DFT results

Task: estimate the PBEsol result for ZrTi5C3 [C2/m].
Answer: formation energy per atom -0.64 eV atom⁻¹

Task: estimate the r2SCAN+rVV10 result for SrYCuTe3 [Pnma].
Answer: formation energy per atom -1.42 eV atom⁻¹

Q: What does HSE06 give for Au4Sb2O5 [Pnna]?
A: The formation energy per atom is -0.43 eV atom⁻¹.

Q: What does vdW-DF-cx give for HfTaSe4 [C2/m]?
A: The formation energy per atom is -1.04 eV atom⁻¹.

Q: What does r2SCAN+rVV10 give for ThTe [Pm-3m]?
A: The formation energy per atom is -1.28 eV atom⁻¹.

Q: What does HSE06 give for ScAl3N4 [Amm2]?
A: The formation energy per atom is -1.45 eV atom⁻¹.

Task: estimate the r2SCAN+U+rVV10 result for Ni(OH)F [R3m].
Answer: formation energy per atom -1.61 eV atom⁻¹

Task: estimate the r2SCAN+rVV10 result for Ca3PdN [Pm-3m].
Answer: formation energy per atom -0.76 eV atom⁻¹

Task: estimate the r2SCAN result for Zr2Co12Si7 [P-6].
Answer: formation energy per atom -0.49 eV atom⁻¹

Task: estimate the r2SCAN result for NaRh6B4 [P6/mmm].
Answer: formation energy per atom -0.22 eV atom⁻¹

Task: estimate the r2SCAN result for ScIrGe [Pnma].
Answer: formation energy per atom -1.04 eV atom⁻¹

Task: estimate the r2SCAN+U result for KLi2FeO3 [Cmcm].
Answer: formation energy per atom -1.84 eV atom⁻¹

Q: What does HSE06 give for CsNiAsO4 [R-3]?
A: The formation energy per atom is -1.59 eV atom⁻¹.

Q: What does r2SCAN give for Hf5CrSb2 [I4/mcm]?
A: The formation energy per atom is -0.40 eV atom⁻¹.

Q: What does r2SCAN give for CaNb2O4 [Pmma]?
A: The formation energy per atom is -2.87 eV atom⁻¹.

Task: estimate the r2SCAN result for La3Cu3In [Cmcm].
Answer: formation energy per atom -0.29 eV atom⁻¹

Q: What does rev-vdW-DF2 give for YAlSe3 [Cmc21]?
A: The formation energy per atom is -1.38 eV atom⁻¹.

Q: What does r2SCAN+U give for CeNi(BO3)2 [R-3]?
A: The formation energy per atom is -2.70 eV atom⁻¹.

Task: estimate the r2SCAN result for Zn2SnGeP4 [I-4].
Answer: formation energy per atom -0.28 eV atom⁻¹

Q: What does r2SCAN+rVV10 give for NbIn31Sb32 [P-43m]?
A: The formation energy per atom is -0.17 eV atom⁻¹.

Task: estimate the r2SCAN+rVV10 result for Tl3TaSe2S2 [P-421m].
Answer: formation energy per atom -0.74 eV atom⁻¹

Q: What does r2SCAN give for NiIr3O6 [P2/m]?
A: The formation energy per atom is -0.80 eV atom⁻¹.

Q: What does HSE06 give for ZrSn(BO3)2 [R-3]?
A: The formation energy per atom is -2.52 eV atom⁻¹.

Q: What does r2SCAN give for Fe7Ni2 [P-3m1]?
A: The formation energy per atom is -0.04 eV atom⁻¹.

Q: What does r2SCAN give for Fe64PtSi63 [Pm-3m]?
A: The formation energy per atom is -0.25 eV atom⁻¹.

Task: estimate the r2SCAN result for Sc2Pt4Al3 [Cmce].
Answer: formation energy per atom -1.21 eV atom⁻¹

Q: What does r2SCAN give for gamma-Nb4N3 [I4/mmm]?
A: The formation energy per atom is -1.14 eV atom⁻¹.

Task: estimate the r2SCAN result for Lu31BiO32(O2)16 [Cm].
Answer: formation energy per atom -3.12 eV atom⁻¹

Task: estimate the r2SCAN result for CaMgGa3 [I-4m2].
Answer: formation energy per atom -0.44 eV atom⁻¹

Task: estimate the r2SCAN+rVV10 result for FeCH3PO3·H2O [P21].
Answer: formation energy per atom -1.17 eV atom⁻¹

Q: What does r2SCAN give for BeZnSn2As4 [I-4]?
A: The formation energy per atom is -0.25 eV atom⁻¹.

Q: What does r2SCAN give for IrSb6O12 [R-3]?
A: The formation energy per atom is -1.21 eV atom⁻¹.